crystal	symmetry	case	theory	remark	isotropic ¹¹⁹Sn hyperfine coupling constant A_iso [MHz]	¹¹⁹Sn dipolar hyperfine coupling T (A∥ = a_iso + 2T) [MHz]
rutile SnO2	#136	Ru atom occupying a Sn lattice site (Ru_Sn), charge 0, spin 1, about D2h symmetry, nucleus: Sn with 6 O at 2.06 to 2.07 Å, 3.7 Å from the atom with the most spin, mean of 4 alike	HSE06	the isotropic part lacks core polarization	14.8	0.46